Computed values

compound, system, method, remark, E_z in the film (+z along the out-of-plane polarization) [MV/cm]
a shorted capacitor of polar (Pca21) Hf0.5Zr0.5O2 (001) between Mo(110) electrodes, "8 cation planes thick, ordered alloy, bcc Mo strained to fit the film, abrupt single-domain model, polarization counted from cubic fluorite, with 1/2 O added and 1/2 H added for each outermost cation at its top interface, polarized toward the top interface", PBEsol on r2SCAN+rVV10 geometries, not checked against measurements, -0.2